DFT results

(10-10) 2H-aluminum phosphide surface, thickness t = 6.7 Å by HSE06@PBE -> calculated E<sub>gap</sub> 2.59 eV; vs lab value: bulk AlP (zincblende, F-43m): band gap = 2.45 eV (298 K, indirect)
(001) sodium hydride surface in Fm-3m, No. 225, thickness t = 7.2 Å by GGA-PBE -> E<sub>vac</sub> − E<sub>CBM</sub> 0.94 eV
Zr<sub>3</sub>TiO<sub>8</sub> in I-42m, No. 121, v<sub>Zr</sub>[0] defect (8-fold site), vs. pure elements, 24 atoms/cell by GGA-PBE (remark: doubtful: it includes the strain energy of another functional's geometry) -> E<sub>f</sub> 16.17 eV
Ti<sub>2</sub>CSn MAX phase, Ti<sub>Sn</sub>[0] defect, 32-atom host supercell by DFT-LDA -> DOS within ~0.4 eV of E<sub>F</sub> 0.578 states/eV per atom